DFT results

BaV3O8 (P21/m) by HSE → electronic permittivity 4.19, refractive index 2.05, birefringence 0.099, reflectance below the gap 0.118, electronic polarisability 19.9 Å³ per formula unit